Task: estimate the HSE06@PBE result for hafnium oxide (HfO2) (Pbca) (+1.6% equibiaxial strain in (001)).
Answer: calculated band gap Eg 5.80 eV
Experimentally, unstrained HfO2 (monoclinic, P21/c) has a band gap of 5.8 eV.

Task: estimate the HSE06 result for Cu2Al2SbPCl2 (C2) (+0.8% equibiaxial strain in (100)).
Answer: calculated band gap Eg 2.11 eV

Task: estimate the PBEsol result for Li2MgMn3O8 (R-3m) (-1.6% equibiaxial strain in (0001)).
Answer: calculated band gap Eg 0.75 eV

Q: What does GLLB-SC give for TaVO5 (P2/m) (at 15 gigapascals)?
A: The calculated band gap Eg is 2.56 eV.